Relaxed structures from a DFT study of these cases:
- tricarbonyl(1,3-cyclohexadiene)ruthenium adsorbed on amorphous WO3 with 4.1 OH per nm² (a model of tungsten's native oxide)
- the reaction O-H* + Ru(chd)(CO)3 → O-Ru(CO)3(chd·H)* (Ru(chd)(CO)3 = tricarbonyl(1,3-cyclohexadiene)ruthenium) on amorphous WO3 with 4.1 OH per nm² (a model of tungsten's native oxide)
- the reaction Ru(chd)(CO)3 → Ru(chd)(CO)2* + CO (Ru(chd)(CO)3 = tricarbonyl(1,3-cyclohexadiene)ruthenium) on amorphous WO3 with 4.1 OH per nm² (a model of tungsten's native oxide)
- the reaction Ru(chd)(CO)3 → C9H7O3Ru* + H* (by C-H scission; Ru(chd)(CO)3 = tricarbonyl(1,3-cyclohexadiene)ruthenium) on amorphous WO3 with 4.1 OH per nm² (a model of tungsten's native oxide)

They can include metastable forms and reference structures, such as a clean host or a free molecule. Learned potentials proposed many of the starting structures, and made any amorphous part.

A slab (C9H14O78RuW24), relaxed in r2SCAN+rVV10 with the first 41 atoms held:
126
Lattice="13 0 0 -6.5 11.2583 0 0 0 32.5" pbc="T T F"
O 9.265 6.312 6
O 4.03 7.802 6.834
O 5.082 1.396 6.901
O 6.802 7.093 6.996
W 8.525 6.497 7.505
O 9.619 2.319 7.848
W 5.19 7.299 7.954
O -4.59 11.031 8.09
O 8.461 4.839 8.161
O -3.351 7.589 8.39
W 5.209 1.922 8.495
O -0.436 8.037 8.542
O 4.078 3.421 8.591
O 6.772 2.964 8.651
O 0 2.267 8.779
O 4.562 5.848 8.786
O 1.914 5.646 9.039
W 8.707 3.062 9.056
O 5.324 8.605 9.173
O 6.236 0.538 9.312
O -2.498 9.728 9.434
O 3.776 1.086 9.534
O 7.17 6.813 9.628
W -1.751 8.041 9.59
W 3.144 4.679 9.686
W -3.952 10.958 9.659
O -5.116 9.355 10.006
O -2.032 6.262 10.066
O 8.383 1.628 10.191
O 9.856 3.882 10.182
O 2.038 3.284 10.321
W 0.402 2.379 10.408
O 1.269 0.734 10.642
W 6.707 8.163 10.662
O -0.513 4.042 10.75
W 7.045 0.512 11.014
O 11.819 1.503 11.228
O 2.555 7.682 11.188
O 1.342 10.29 11.179
O 3.686 5.254 11.292
O -0.996 8.367 11.286
O 5.687 9.831 11.323
W -1.931 4.94 11.452
O 5.27 7.294 11.641
O 5.373 0.193 11.742
O -3.502 10.401 11.773
O 9.242 5.728 11.998
O 7.745 7.864 12.184
W 5.126 11.236 12.228
O -0.998 6.108 12.439
W 3.579 7.038 12.366
O 7.256 1.65 12.533
O 3.239 1.694 12.641
O 3.475 10.963 12.73
O 10.634 3.748 12.791
W 3.877 0.147 12.946
O 0.634 2.861 12.879
W -0.717 8.165 13.177
W 8.753 6.78 13.357
O -2.716 7.688 13.401
O 0.997 8.676 13.375
O 2.384 5.988 13.463
O 3.573 8.44 13.586
O -1.385 9.7 13.65
O 6.129 11.224 13.67
O 7.243 5.85 14.023
O 4.659 5.834 14.102
O 5.293 0.908 14.247
W 6.792 1.867 14.346
O 8.619 2.877 14.4
O 6.076 3.454 14.399
O 7.946 0.001 14.459
W 2.421 9.773 14.469
O -3.718 10.906 14.514
W 0.718 3.267 14.562
O 9.679 5.459 14.593
O 10.938 1.771 14.714
W 10.155 3.692 14.707
O 2.599 3.494 14.769
O -0.915 4.068 14.832
O -0.594 7.165 14.832
O 8.186 8.189 14.803
H -1.409 6.679 15.034
W 3.098 5.312 15.112
O 3.98 10.452 15.347
H 0.482 5.841 15.351
O 0.434 1.779 15.504
O 1.106 5.088 15.498
W 6.109 5.476 15.467
W -4.646 9.775 15.596
W 11.783 0.493 15.686
O 1.817 8.996 15.878
O 6.74 10.462 16.111
O 7.088 1.785 16.247
O 4.464 4.682 16.195
O 2.899 6.754 16.203
H 2.308 7.556 16.231
O 6.115 6.967 16.269
H 7.616 1.08 16.636
H 2.599 1.578 16.632
H 7.316 3.545 16.64
O 10.13 3.598 16.562
O 7.198 4.519 16.622
O -3.715 9.519 16.993
H 10.878 3.636 17.178
O 11.414 0.961 17.275
H 4.703 2.677 17.488
C 2.881 1.495 17.674
O -0.374 3.895 17.956
C 4.067 2.102 18.149
H 1.055 0.6 18.38
C 0.674 3.612 18.353
C 2.047 0.918 18.689
Ru 2.331 3.082 19.093
C 3.095 4.851 19.096
O 3.585 5.884 19.142
H -3.625 10.346 19.398
C 4.26 2.036 19.563
C 2.678 0.091 19.788
H 5.067 2.639 19.969
H 4.824 0.066 20.149
C 3.974 0.742 20.294
H -4.538 11.232 20.604
C 1.769 2.997 20.914
H 3.918 0.937 21.367
O 1.462 2.873 22.01

A slab (C9H14O78RuW24), relaxed in r2SCAN+rVV10 with the first 41 atoms held:
126
Lattice="13 0 0 -6.5 11.2583 0 0 0 32.5" pbc="T T F"
O 9.265 6.312 6
O 4.03 7.802 6.834
O 5.082 1.396 6.901
O 6.802 7.093 6.996
W 8.525 6.497 7.505
O 9.619 2.319 7.848
W 5.19 7.299 7.954
O -4.59 11.031 8.09
O 8.461 4.839 8.161
O -3.351 7.589 8.39
W 5.209 1.922 8.495
O -0.436 8.037 8.542
O 4.078 3.421 8.591
O 6.772 2.964 8.651
O 0 2.267 8.779
O 4.562 5.848 8.786
O 1.914 5.646 9.039
W 8.707 3.062 9.056
O 5.324 8.605 9.173
O 6.236 0.538 9.312
O -2.498 9.728 9.434
O 3.776 1.086 9.534
O 7.17 6.813 9.628
W -1.751 8.041 9.59
W 3.144 4.679 9.686
W -3.952 10.958 9.659
O -5.116 9.355 10.006
O -2.032 6.262 10.066
O 8.383 1.628 10.191
O 9.856 3.882 10.182
O 2.038 3.284 10.321
W 0.402 2.379 10.408
O 1.269 0.734 10.642
W 6.707 8.163 10.662
O -0.513 4.042 10.75
W 7.045 0.512 11.014
O 11.819 1.503 11.228
O 2.555 7.682 11.188
O 1.342 10.29 11.179
O 3.686 5.254 11.292
O -0.996 8.367 11.286
O 5.695 9.837 11.321
W -1.931 4.935 11.452
O 5.275 7.3 11.644
O 5.378 0.179 11.746
O -3.502 10.409 11.781
O 9.244 5.727 12.025
O 7.759 7.869 12.178
W 5.14 11.238 12.233
O -1.005 6.11 12.442
W 3.578 7.038 12.367
O 7.242 1.67 12.512
O 3.262 1.699 12.642
O 3.489 10.958 12.724
O 10.636 3.737 12.776
O 0.639 2.827 12.859
W 3.886 0.149 12.954
W -0.717 8.155 13.181
W 8.739 6.793 13.362
O -2.716 7.673 13.447
O 0.996 8.677 13.37
O 2.366 6.005 13.461
O 3.574 8.443 13.583
O -1.39 9.689 13.652
O 6.143 11.204 13.681
O 7.252 5.849 14.035
O 4.654 5.842 14.092
O 5.318 0.905 14.25
W 6.809 1.887 14.329
O 8.629 2.885 14.323
O 7.955 0.009 14.425
O 6.069 3.463 14.39
W 0.722 3.256 14.54
W 2.413 9.774 14.456
O -3.714 10.92 14.525
O 9.681 5.446 14.647
O 10.959 1.762 14.659
O 2.604 3.515 14.707
W 10.157 3.701 14.7
O -0.902 4.076 14.784
O -0.571 7.167 14.84
O 8.134 8.227 14.77
W 3.088 5.322 15.1
H -1.389 6.696 15.062
O 3.979 10.46 15.346
H 0.485 5.798 15.429
O 0.444 1.782 15.499
W 6.096 5.473 15.469
O 1.113 5.049 15.553
W -4.674 9.797 15.589
W 11.774 0.501 15.669
O 1.806 9.022 15.876
O 6.722 10.495 16.148
O 7.139 1.804 16.219
O 4.442 4.687 16.185
O 2.884 6.769 16.188
H 2.288 7.564 16.228
O 6.108 6.967 16.263
H 3.929 2.323 16.432
O 10.147 3.486 16.544
H 7.691 1.14 16.646
O 7.18 4.512 16.617
H 7.275 3.533 16.65
O -3.745 9.482 16.971
H 10.535 2.772 17.085
H 5.089 0.208 17.204
O 11.346 1.069 17.226
C 3.656 1.843 17.363
C 4.296 0.656 17.792
H 2.34 3.384 18.091
H 0.964 1.178 18.321
C 2.73 2.393 18.316
C 1.764 1.459 19.017
C 5.093 4.152 19.028
O 5.235 5.288 18.994
C 3.939 0.194 19.092
Ru 4.754 2.278 19.215
H -4.493 10.555 19.162
O 7.723 1.547 19.278
C 6.61 1.837 19.303
C 2.491 0.208 19.532
H -1.958 10.647 19.5
H 1.279 1.989 19.838
H 2.446 0.158 20.621
C 4.303 2.362 21.066
O 3.99 2.348 22.167

A slab (C9H14O78RuW24), relaxed in r2SCAN+rVV10 with the first 41 atoms held:
126
Lattice="13 0 0 -6.5 11.2583 0 0 0 32.5" pbc="T T F"
O 9.265 6.312 6
O 4.03 7.802 6.834
O 5.082 1.396 6.901
O 6.802 7.093 6.996
W 8.525 6.497 7.505
O 9.619 2.319 7.848
W 5.19 7.299 7.954
O -4.59 11.031 8.09
O 8.461 4.839 8.161
O -3.351 7.589 8.39
W 5.209 1.922 8.495
O -0.436 8.037 8.542
O 4.078 3.421 8.591
O 6.772 2.964 8.651
O 0 2.267 8.779
O 4.562 5.848 8.786
O 1.914 5.646 9.039
W 8.707 3.062 9.056
O 5.324 8.605 9.173
O 6.236 0.538 9.312
O -2.498 9.728 9.434
O 3.776 1.086 9.534
O 7.17 6.813 9.628
W -1.751 8.041 9.59
W 3.144 4.679 9.686
W -3.952 10.958 9.659
O -5.116 9.355 10.006
O -2.032 6.262 10.066
O 8.383 1.628 10.191
O 9.856 3.882 10.182
O 2.038 3.284 10.321
W 0.402 2.379 10.408
O 1.269 0.734 10.642
W 6.707 8.163 10.662
O -0.513 4.042 10.75
W 7.045 0.512 11.014
O 11.819 1.503 11.228
O 2.555 7.682 11.188
O 1.342 10.29 11.179
O 3.686 5.254 11.292
O -0.996 8.367 11.286
O 5.689 9.833 11.323
W -1.933 4.935 11.453
O 5.28 7.291 11.638
O 5.376 0.186 11.752
O -3.501 10.409 11.782
O 9.244 5.742 12.028
O 7.757 7.894 12.192
W 5.127 11.237 12.229
O -1.008 6.109 12.443
W 3.581 7.038 12.365
O 7.255 1.654 12.512
O 3.264 1.697 12.644
O 3.475 10.965 12.726
O 10.618 3.74 12.776
O 0.636 2.818 12.858
W 3.889 0.148 12.954
W -0.711 8.161 13.177
O 1.004 8.665 13.345
W 8.743 6.813 13.36
O -2.712 7.693 13.439
O 2.372 6.008 13.471
O 3.596 8.45 13.564
O -1.369 9.701 13.66
O 6.123 11.215 13.679
O 7.251 5.883 14.03
O 4.654 5.846 14.091
O 5.32 0.929 14.27
W 6.8 1.921 14.329
O 6.074 3.504 14.292
O 8.623 2.893 14.354
W 2.415 9.773 14.44
O 1.423 11.233 14.43
W 0.719 3.251 14.537
O -3.72 10.907 14.514
O 9.685 5.46 14.647
O 10.945 1.773 14.674
O 2.6 3.499 14.7
W 10.157 3.714 14.709
O -0.903 4.083 14.77
O -0.571 7.169 14.835
O 8.175 8.224 14.826
H -1.381 6.674 15.033
W 3.098 5.298 15.097
O 3.967 10.464 15.35
H 0.495 5.793 15.422
O 0.425 1.784 15.503
O 1.117 5.04 15.547
W 6.099 5.474 15.455
W -4.668 9.815 15.611
W 11.757 0.507 15.675
O 1.82 8.953 15.83
O 6.71 10.494 16.132
O 7.137 1.869 16.21
O 4.461 4.651 16.17
O 2.899 6.725 16.219
H 2.318 7.538 16.187
O 6.09 6.957 16.276
H 7.296 3.531 16.611
O 10.167 3.517 16.555
O 7.2 4.514 16.578
H 0.071 10.527 16.827
H 6.792 1.217 16.855
O 3.382 1.454 16.893
O -3.743 9.569 17.016
H 10.508 2.766 17.078
O 11.329 1.06 17.238
C 4.134 1.167 17.71
H 8.67 0.083 17.927
C 0.157 10.584 17.911
H -1.647 9.306 18.128
H 2.039 9.623 18.205
C 1.576 10.585 18.447
C -0.855 9.852 18.623
Ru 5.361 0.715 19.112
C 6.474 2.264 19.188
O 7.209 3.136 19.295
C -0.819 10.002 20.028
C 1.595 10.825 19.963
H 8.617 0.494 20.203
C 4.104 1.279 20.438
H 2.147 10.025 20.469
C 0.192 10.882 20.528
H -1.593 9.576 20.654
O 3.363 1.61 21.244
H 0.124 11.144 21.579

A slab (C9H14O78RuW24), relaxed in r2SCAN+rVV10 with the first 41 atoms held:
126
Lattice="13 0 0 -6.5 11.2583 0 0 0 32.5" pbc="T T F"
O 9.265 6.312 6
O 4.03 7.802 6.834
O 5.082 1.396 6.901
O 6.802 7.093 6.996
W 8.525 6.497 7.505
O 9.619 2.319 7.848
W 5.19 7.299 7.954
O -4.59 11.031 8.09
O 8.461 4.839 8.161
O -3.351 7.589 8.39
W 5.209 1.922 8.495
O -0.436 8.037 8.542
O 4.078 3.421 8.591
O 6.772 2.964 8.651
O 0 2.267 8.779
O 4.562 5.848 8.786
O 1.914 5.646 9.039
W 8.707 3.062 9.056
O 5.324 8.605 9.173
O 6.236 0.538 9.312
O -2.498 9.728 9.434
O 3.776 1.086 9.534
O 7.17 6.813 9.628
W -1.751 8.041 9.59
W 3.144 4.679 9.686
W -3.952 10.958 9.659
O -5.116 9.355 10.006
O -2.032 6.262 10.066
O 8.383 1.628 10.191
O 9.856 3.882 10.182
O 2.038 3.284 10.321
W 0.402 2.379 10.408
O 1.269 0.734 10.642
W 6.707 8.163 10.662
O -0.513 4.042 10.75
W 7.045 0.512 11.014
O 11.819 1.503 11.228
O 2.555 7.682 11.188
O 1.342 10.29 11.179
O 3.686 5.254 11.292
O -0.996 8.367 11.286
O 5.689 9.832 11.324
W -1.934 4.932 11.454
O 5.276 7.293 11.64
O 5.376 0.181 11.742
O -3.5 10.405 11.777
O 9.239 5.736 12.035
O 7.748 7.884 12.199
W 5.126 11.237 12.228
O -1.008 6.108 12.435
W 3.579 7.039 12.367
O 7.255 1.651 12.521
O 3.258 1.706 12.605
O 3.475 10.964 12.727
O 10.62 3.739 12.779
W 3.883 0.163 12.941
O 0.648 2.82 12.855
W -0.709 8.173 13.169
W 8.748 6.811 13.368
O -2.707 7.687 13.428
O 1.005 8.693 13.35
O 2.392 5.997 13.476
O 3.584 8.446 13.577
O -1.383 9.7 13.668
O 6.125 11.218 13.676
O 4.677 5.841 14.118
O 7.271 5.873 14.07
O 5.306 0.933 14.228
W 6.804 1.897 14.34
O 8.628 2.892 14.378
O 6.096 3.489 14.363
O 1.429 11.248 14.441
W 0.733 3.25 14.536
W 2.407 9.773 14.453
O -3.738 10.952 14.504
O 10.954 1.78 14.666
O 2.617 3.494 14.707
W 10.165 3.712 14.715
O 9.705 5.461 14.65
O -0.887 4.087 14.769
O -0.546 7.144 14.789
O 8.206 8.229 14.84
H -1.318 6.578 14.954
W 3.114 5.297 15.112
O 3.966 10.472 15.349
H 0.514 5.777 15.447
O 0.439 1.782 15.5
W 6.114 5.462 15.489
O 1.138 5.027 15.558
W -4.674 9.84 15.595
W 11.757 0.511 15.671
O 1.819 8.978 15.859
O 6.695 10.489 16.122
O 7.069 1.774 16.228
O 4.464 4.657 16.2
O 2.903 6.738 16.212
H 2.332 7.556 16.205
O 6.121 6.943 16.312
O 10.194 3.521 16.563
O 7.192 4.492 16.641
H -2.267 7.552 16.626
H 7.083 0.936 16.709
H 7.27 3.514 16.688
O -3.757 9.648 17.011
H 10.542 2.761 17.072
O 11.338 1.081 17.23
H 0.103 6.92 17.215
C -2.021 7.014 17.534
O -0.25 10.516 17.67
H -0.53 4.48 17.886
C -0.687 6.615 17.891
C -0.686 9.645 18.286
H -3.996 7.211 18.435
C -2.987 6.835 18.549
C -0.475 5.302 18.612
H 0.535 5.279 19.027
Ru -1.407 8.183 19.272
H -2.101 4.195 19.546
C -1.524 5.112 19.717
C -2.481 6.285 19.771
C -2.593 9.328 20.255
H -3.159 6.294 20.618
C -0.03 7.955 20.577
H -1.043 4.994 20.69
O -3.328 9.982 20.84
O 0.799 7.741 21.337

A slab (C9H14O78RuW24), relaxed in r2SCAN+rVV10 with the first 41 atoms held:
126
Lattice="13 0 0 -6.5 11.2583 0 0 0 32.5" pbc="T T F"
O 9.265 6.312 6
O 4.03 7.802 6.834
O 5.082 1.396 6.901
O 6.802 7.093 6.996
W 8.525 6.497 7.505
O 9.619 2.319 7.848
W 5.19 7.299 7.954
O -4.59 11.031 8.09
O 8.461 4.839 8.161
O -3.351 7.589 8.39
W 5.209 1.922 8.495
O -0.436 8.037 8.542
O 4.078 3.421 8.591
O 6.772 2.964 8.651
O 0 2.267 8.779
O 4.562 5.848 8.786
O 1.914 5.646 9.039
W 8.707 3.062 9.056
O 5.324 8.605 9.173
O 6.236 0.538 9.312
O -2.498 9.728 9.434
O 3.776 1.086 9.534
O 7.17 6.813 9.628
W -1.751 8.041 9.59
W 3.144 4.679 9.686
W -3.952 10.958 9.659
O -5.116 9.355 10.006
O -2.032 6.262 10.066
O 8.383 1.628 10.191
O 9.856 3.882 10.182
O 2.038 3.284 10.321
W 0.402 2.379 10.408
O 1.269 0.734 10.642
W 6.707 8.163 10.662
O -0.513 4.042 10.75
W 7.045 0.512 11.014
O 11.819 1.503 11.228
O 2.555 7.682 11.188
O 1.342 10.29 11.179
O 3.686 5.254 11.292
O -0.996 8.367 11.286
O 5.679 9.84 11.304
W -1.927 4.941 11.445
O 5.268 7.309 11.641
O 5.387 0.159 11.755
O -3.491 10.381 11.779
O 9.243 5.717 12.02
O 7.75 7.879 12.194
W 5.124 11.237 12.22
O -0.996 6.108 12.429
W 3.573 7.048 12.38
O 7.261 1.666 12.515
O 3.247 1.674 12.588
O 3.466 10.981 12.72
O 0.562 2.703 12.827
O 10.654 3.732 12.778
W 3.882 0.142 12.945
W -0.699 8.186 13.175
O -2.701 7.7 13.345
O 1.022 8.804 13.294
W 8.77 6.81 13.351
O 2.308 6.071 13.503
O 3.59 8.47 13.567
O -1.378 9.692 13.727
O 6.129 11.186 13.665
O 7.259 5.881 14.028
O 4.619 5.843 14.058
O 5.297 0.952 14.225
W 6.792 1.917 14.325
O 6.093 3.512 14.324
O 8.664 2.901 14.378
O 2.561 3.573 14.386
W 2.368 9.807 14.394
O 7.943 0.062 14.459
W 0.719 3.19 14.493
O -3.729 10.932 14.513
O 9.707 5.455 14.616
O 11.045 1.818 14.65
W 10.195 3.718 14.684
O -0.779 4.215 14.725
H -0.74 6.224 14.731
O -0.496 7.167 14.739
O 8.248 8.199 14.84
W 3.033 5.29 15.081
O 3.964 10.501 15.327
W 6.063 5.508 15.404
O 0.508 1.727 15.477
W 11.781 0.483 15.647
W -4.652 9.808 15.605
O 1.8 9.022 15.814
O 1.332 4.634 16.005
O 4.405 4.666 16.127
O 2.772 6.754 16.132
H 2.217 7.588 16.112
O 6.701 10.447 16.112
O 7.055 1.878 16.214
O 6.036 7.005 16.203
O 10.295 3.546 16.533
H 0.765 5.243 16.497
H 7.172 3.572 16.636
O 7.1 4.555 16.607
H 7.541 1.187 16.688
H 10.642 2.789 17.045
O -3.745 9.622 17.024
O 11.392 1.052 17.218
H 4.54 8.546 17.649
O 8.479 0.06 17.787
H 4.074 6.193 18.249
O 0.777 6.788 18.363
C 2.148 10.417 18.486
C 4.368 8.262 18.683
H 5.659 6.58 18.873
C 1.391 7.621 18.861
C 4.592 6.798 18.993
H 5.074 10.218 19.442
Ru 2.48 8.969 19.661
C 4.661 9.244 19.678
H 3.359 5.663 20.381
C 4.119 6.447 20.41
H 4.949 6.047 21.005
C 4.226 8.923 20.988
C 1.245 9.625 20.97
C 3.555 7.662 21.112
H 4.306 9.637 21.799
O 0.52 9.988 21.779
H 3.074 7.47 22.066

A slab (C9H14O78RuW24), relaxed in r2SCAN+rVV10 with the first 41 atoms held:
126
Lattice="13 0 0 -6.5 11.2583 0 0 0 32.5" pbc="T T F"
O 9.265 6.312 6
O 4.03 7.802 6.834
O 5.082 1.396 6.901
O 6.802 7.093 6.996
W 8.525 6.497 7.505
O 9.619 2.319 7.848
W 5.19 7.299 7.954
O -4.59 11.031 8.09
O 8.461 4.839 8.161
O -3.351 7.589 8.39
W 5.209 1.922 8.495
O -0.436 8.037 8.542
O 4.078 3.421 8.591
O 6.772 2.964 8.651
O 0 2.267 8.779
O 4.562 5.848 8.786
O 1.914 5.646 9.039
W 8.707 3.062 9.056
O 5.324 8.605 9.173
O 6.236 0.538 9.312
O -2.498 9.728 9.434
O 3.776 1.086 9.534
O 7.17 6.813 9.628
W -1.751 8.041 9.59
W 3.144 4.679 9.686
W -3.952 10.958 9.659
O -5.116 9.355 10.006
O -2.032 6.262 10.066
O 8.383 1.628 10.191
O 9.856 3.882 10.182
O 2.038 3.284 10.321
W 0.402 2.379 10.408
O 1.269 0.734 10.642
W 6.707 8.163 10.662
O -0.513 4.042 10.75
W 7.045 0.512 11.014
O 11.819 1.503 11.228
O 2.555 7.682 11.188
O 1.342 10.29 11.179
O 3.686 5.254 11.292
O -0.996 8.367 11.286
O 5.686 9.836 11.315
W -1.931 4.937 11.451
O 5.276 7.298 11.644
O 5.372 0.181 11.737
O -3.503 10.402 11.776
O 9.244 5.734 12.025
O 7.753 7.882 12.193
W 5.127 11.235 12.228
O -1.002 6.109 12.44
W 3.578 7.039 12.368
O 7.252 1.647 12.522
O 3.251 1.698 12.622
O 3.478 10.954 12.73
O 0.644 2.827 12.845
O 10.629 3.737 12.772
W 3.882 0.154 12.944
W -0.714 8.161 13.179
W 8.744 6.802 13.363
O -2.708 7.677 13.432
O 1.001 8.682 13.37
O 2.376 5.995 13.461
O 3.576 8.439 13.587
O -1.387 9.693 13.651
O 6.136 11.198 13.672
O 7.257 5.854 14.033
O 4.662 5.829 14.092
O 5.304 0.915 14.234
W 6.797 1.889 14.339
O 8.624 2.888 14.332
O 6.073 3.475 14.363
O 7.941 0.001 14.452
W 0.725 3.248 14.527
W 2.404 9.773 14.462
O -3.726 10.922 14.513
O 10.954 1.757 14.637
O 9.688 5.45 14.643
O 2.609 3.494 14.706
W 10.154 3.701 14.694
O -0.898 4.065 14.775
O -0.567 7.167 14.834
O 8.19 8.207 14.824
W 3.1 5.294 15.094
H -1.382 6.688 15.051
H 0.495 5.786 15.417
O 3.972 10.46 15.359
O 0.45 1.767 15.476
O 1.12 5.035 15.541
W 6.106 5.46 15.462
W -4.667 9.808 15.598
W 11.771 0.504 15.65
O 1.815 8.994 15.876
O 6.704 10.471 16.125
O 7.093 1.829 16.219
O 4.453 4.678 16.193
O 2.884 6.746 16.181
H 2.277 7.536 16.181
O 6.12 6.954 16.263
O 10.164 3.484 16.537
H 7.27 3.516 16.633
O 7.187 4.5 16.61
H 7.556 1.136 16.714
O -3.76 9.584 17.013
H 10.568 2.767 17.064
O 11.376 1.098 17.206
H 4.445 8.685 17.314
O 8.439 0.111 17.987
C 4.521 8.482 18.374
H 2.508 7.785 18.637
H 6.489 9.389 18.65
C 2.686 10.86 18.707
C 5.662 8.868 19.117
C 3.451 7.934 19.152
H 3.929 5.945 19.759
Ru 3.921 9.992 19.846
C 11.371 0.361 20.208
C 3.765 6.921 20.231
O 11.959 1.318 20.428
C 5.567 8.649 20.53
H 2.896 6.804 20.882
H 5.778 6.573 20.985
C 4.999 7.343 21.042
H 6.356 9.084 21.136
C 2.895 9.851 21.455
H 4.749 7.448 22.099
O 2.29 9.692 22.413

A slab (C8H14O77RuW24), relaxed in r2SCAN+rVV10 with the first 41 atoms held:
124
Lattice="13 0 0 -6.5 11.2583 0 0 0 32.5" pbc="T T F"
O 9.265 6.312 6
O 4.03 7.802 6.834
O 5.083 1.396 6.901
O 6.802 7.093 6.996
W 8.525 6.497 7.505
O 9.619 2.319 7.848
W 5.19 7.299 7.954
O -4.59 11.031 8.09
O 8.461 4.839 8.161
O -3.351 7.589 8.39
W 5.209 1.922 8.495
O -0.436 8.037 8.541
O 4.078 3.421 8.591
O 6.772 2.964 8.651
O 0 2.267 8.779
O 4.562 5.848 8.786
O 1.914 5.646 9.039
W 8.707 3.062 9.056
O 5.324 8.605 9.173
O 6.236 0.538 9.312
O -2.498 9.727 9.434
O 3.776 1.086 9.534
O 7.17 6.813 9.628
W -1.751 8.041 9.59
W 3.143 4.679 9.686
W -3.952 10.958 9.659
O -5.116 9.355 10.006
O -2.032 6.262 10.066
O 8.383 1.628 10.191
O 9.856 3.882 10.182
O 2.038 3.284 10.321
W 0.402 2.379 10.408
O 1.269 0.734 10.642
W 6.707 8.163 10.662
O -0.513 4.042 10.75
W 7.045 0.512 11.014
O 11.819 1.503 11.228
O 2.555 7.682 11.188
O 1.342 10.29 11.179
O 3.686 5.254 11.291
O -0.996 8.367 11.286
O 5.681 9.837 11.302
W -1.927 4.944 11.447
O 5.274 7.299 11.645
O 5.373 0.171 11.741
O -3.505 10.4 11.777
O 9.252 5.752 12.008
O 7.756 7.885 12.195
W 5.123 11.231 12.223
O -0.996 6.107 12.449
W 3.577 7.035 12.365
O 7.225 1.662 12.519
O 3.253 1.697 12.622
O 3.471 10.943 12.718
O 0.64 2.805 12.847
O 10.618 3.727 12.75
W 3.881 0.151 12.943
W -0.707 8.155 13.191
O 1.015 8.702 13.324
W 8.755 6.798 13.365
O 2.342 6.005 13.465
O -2.697 7.664 13.457
O 3.577 8.426 13.588
O -1.385 9.686 13.652
O 6.139 11.175 13.66
O 7.221 5.864 13.994
O 4.622 5.805 14.052
O 5.301 0.92 14.241
W 6.804 1.881 14.346
O 8.629 2.827 14.315
O 7.934 0.011 14.442
O 6.097 3.478 14.429
W 2.385 9.767 14.43
W 0.704 3.229 14.53
O -3.728 10.91 14.508
O 10.964 1.73 14.608
O 9.618 5.4 14.599
O 2.586 3.492 14.711
W 10.149 3.673 14.663
O -0.915 4.052 14.756
O 8.206 8.184 14.847
O -0.511 7.233 14.86
W 3.05 5.299 15.088
O 3.961 10.439 15.331
W 6.057 5.496 15.395
H 0.446 5.76 15.43
H -1.3 7.079 15.412
O 0.435 1.753 15.486
W 11.755 0.474 15.641
O 1.084 5.019 15.551
W -4.668 9.8 15.601
O 1.789 9.003 15.847
O 6.698 10.455 16.111
O 7.113 1.815 16.244
O 4.429 4.696 16.167
O 2.851 6.746 16.186
O 6.024 7.006 16.165
H 2.251 7.54 16.194
O 10.157 3.452 16.5
H 7.596 1.09 16.654
H 7.259 3.636 16.695
O 7.166 4.614 16.664
O -2.41 6.866 16.938
O -3.767 9.614 17.025
H 10.56 2.769 17.07
O 11.328 1.051 17.195
C -3.341 6.418 17.47
Ru 8.272 5.685 18.471
H 5.492 6.527 18.555
H 7.208 8.391 18.673
C 9.289 4.245 19.108
C 6.334 6.464 19.236
C 7.315 7.478 19.246
O 9.945 3.45 19.628
H 5.95 4.442 19.818
H -3.657 7.8 19.919
C 6.622 5.282 19.967
C 8.5 7.12 20.005
C 7.261 5.386 21.339
C 8.324 6.498 21.374
H 7.701 4.424 21.607
H 9.284 6.099 21.708
H 6.478 5.584 22.08
H 8.047 7.28 22.09
